Calculated properties

Formula & Symmetry & Case & Method & Remark & Result \\
\hline
polar orthorhombic (Pca2_1) Hf0.5Zr0.5O2, La on 6.25% of cation sites, Y on 6.25% of cation sites, compensating O vacancies on 3.12% of O sites & - & 0 GPa, Hf14Zr14La2Y2O62 quasirandom supercell, single configuration & DFT-HSE06 & not checked against measurements & tr(ε∞)/3 4.42 \\
4H-SiC & P63mc, No. 186 & substitutional S impurity at the C site next to a substitutional vanadium impurity at the Si site, 4H polytype, charge +2, spin 1/2, on the quasi-cubic site of C and the quasi-cubic site of Si, about Cs symmetry, nucleus: C with 3 Si at 1.87 to 1.92 Å and 1 V at 1.88 Å, 1.88 Å from the atom with the most spin & r²SCAN on HSE06 geometries & - & N↑ − N↓ in the atom's Voronoi cell -0.050 electrons \\
wurtzite GaN & P63mc, No. 186 & P_N–Be_i complex, charge state +2 & DFT-r2SCAN & such values missed their lab check & mean initial-state N 1s binding energy shift of 2 atoms at 2.1 Å from the defect centre, relative to the pristine crystal 1.41 eV; mean initial-state N 1s binding energy shift of 2 atoms at 2.8 Å from the defect centre, relative to the pristine crystal 0.78 eV; N 1s binding energy shift relative to defect-free bulk in the initial-state approximation (single atom 2.9 Å from the defect centre) 1.41 eV; N 1s binding energy shift relative to defect-free bulk in the initial-state approximation (single atom 4.2 Å from the defect centre) 0.56 eV \\
monoclinic Ga2O3 & - & Zn_Ga, Ga site with 4 O ligands, mean bond length 1.84 Å, net spin moment 2 μB when the charge is +1 and 1 μB when it is 0, metastable geometry at charge 0 & HSE06 + one-dimensional multiphonon theory & the carrier changes its orbital on the way; the host also self-traps holes; from an extrapolated curve; such values missed their lab check badly, and real capture can be far faster & direct multiphonon hole capture cross-section at 300 K, charge state 0 1.5e-15 cm²; direct multiphonon hole capture cross-section at 150 K, charge state 0 2e-15 cm²; direct multiphonon hole capture cross-section at 450 K, charge state 0 1.3e-15 cm²; hole trapping coefficient at 300 K via direct multiphonon emission, trap charge state 0 prior to capture 9.2e-09 cm³/s; activation energy of the hole capture cross section near 300 K for charge state 0 -0.01 eV \\
gaseous MoCpF & - & name: (cyclopentadienyl)fluoromolybdenum & binary-encounter-Bethe (BEB) theory on G0W0 levels//ωB97X-D3(BJ) & not checked against measurements & peak total electron-impact ionisation cross-section 19.3 Å²; electron ionization (EI) cross-section peak energy 74 eV \\
polar o-HfO2 co-doped on the cation sublattice with Ba (6.25%) and Nb (12.5%) & - & 0 GPa, Hf26Nb4Ba2O64 quasirandom supercell, single configuration & DFT-PBEsol & not checked against measurements & a-axis length 5.266 Å; b-axis lattice parameter 5.060 Å; c-axis lattice parameter 5.068 Å \\
Co_Al at the Σ7 (321)[-111] STGB in CsCl-type NiAl & - & boundary loaded with 1.09 solute atoms per nm² & DFT-r2SCAN & - & shortest Co-Ni contact 2.40 Å; shortest Co-Al contact 2.49 Å; Q_Bader of solute Co -0.08 e; expansion normal to the boundary relative to the clean boundary -0.01 Å; magnetic moment of the Co solute 1.88 μ_B \\
4H polytype of SiC (P6₃mc) in which beryllium occupies 1.56% of the silicon sites (7.6×10²⁰ dopants per cm³) & - & periodically repeated neutral dopants, h site coordinated by 4 C, r2SCAN lattice constants of the pristine host, site symmetry 3m, no SOC & TASK on r²SCAN geometries & not checked against measurements; another form is close in energy, and other methods may prefer it; its carriers are neither clearly free nor bound & total magnetization per dopant atom 1.05 μ_B; μ(Be) 0.04 μ_B; magnetic moment μNN on the neighbors of Be 0.37 μ_B \\
H_i at the (11-21) twin boundary in WC-type TaN & - & one solute per 0.66 nm² of boundary area & DFT-r2SCAN & not checked against measurements & segregation energy at the most stable site, relative to an interstitial site in bulk TaN (negative = favourable) -0.16 eV \\
rutile GeO2 & P42/mnm & Mo on Ge's site, net spin 0 μB at charge +2 and 1 μB at charge +1 & DFT-HSE06 & such energies were too low in their lab check & vertical transition energy for radiative electron capture, initial charge state +2 2.01 eV; E_opt (vertical), hole photoionization to the valence band from charge +2 1.76 eV \\
amorphous mixed oxide of indium, gallium and zinc in the atomic proportions 2:1:1 & - & O atom (bonded to 2 In, 1 Ga and 1 Zn; 3.27 Å from the defect) at interstitial H (charge -1; as H on metal; nearest metals In at 1.8 Å, In at 2.7 Å, Zn at 2.8 Å, Zn at 2.9 Å and Zn at 3.5 Å) & DFT-r2SCAN & such values missed their lab check; a learned potential made the glass; usually not the lowest form at this charge & NQCC C_Q for ¹⁷O 1.29 MHz; EFG tensor asymmetry 0.24 \\
Na2Si2O5 in non-crystalline form & - & reaction Na-O + HF → Na-F + H-O of one molecule with one Na-O bond, one 2.55 Å bond, chosen for its low-lying saddle point, between the attacked Na (bonded to 5 O) and the leaving O (bonded to 1 Si and 3 Na, at 84°, 89° and 161° to the bond) & r²SCAN+rVV10 & this method missed its lab check on reaction energies; a learned potential made the glass; other bonds change too; the search is unsure in glasses with a metal; the molecule falls apart with no barrier; the attacked bond doesn't fully break & net reaction energy E_rxn (reference: molecule in vacuum and empty glass matrix, negative values favorable) -1.83 eV \\
amorphous Ga-Zn oxide (Ga:Zn = 1:5) & - & Zn atom (bonded to 4 O; 2.93 Å from the defect) at an O vacancy holding one H (charge +1; as H on metal; the missing O was bonded to 4 Zn; nearest metals Zn at 1.6 Å, Zn at 2.0 Å, Zn at 2.1 Å, Zn at 2.9 Å and Zn at 3.5 Å) & LAK on r²SCAN geometries & such values missed their lab check; a learned potential made the glass & C_Q(⁶⁷Zn) 23.9 MHz \\
polar o-HfO2 co-doped on the cation sublattice with Y (6.25%) and V (6.25%) & - & stress-free, one Hf28Y2V2O64 SQS, monodomain, 1 = long axis, 3 = polarization direction with fluorite as the nonpolar reference & r²SCAN+rVV10 & functionals disagree widely & clamped-ion piezoelectric coefficient e33 0.59 C/m2; e33 − e33^(0), with e33^(0) the clamped-ion term -1.81 C/m2 \\
Al & Fm-3m, No. 225 & 1/2⟨110⟩ edge dislocation with an He interstitial, b = 1/2⟨110⟩, line direction ⟨112⟩, slip plane (111), defect spacing of 9.8 Å along the line & DFT-PBEsol & - & shortest bond length of He at the dislocation core 2.07 Å; net charge of He at the dislocation core from Löwdin population analysis 0.12 e; distance of the lowest-energy site from the dislocation core centre 2.3 Å; ΔV/V (Voronoi) of its most favorable site in the clean core 5.7 % \\
zincite (ZnO) & - & Ag_Zn–V_O complex, charge 0, spin 1/2, about Cs symmetry, nucleus: Zn with 3 O at 1.93 to 1.94 Å, 2.79 Å from the atom with the most spin & DFT-HSE06 & this charge is never the stable one; the isotropic part lacks core polarization & ⁶⁷Zn Fermi contact parameter a 48.0 MHz; ⁶⁷Zn dipolar hyperfine coupling T (A∥ = a_iso + 2T) 6.01 MHz \\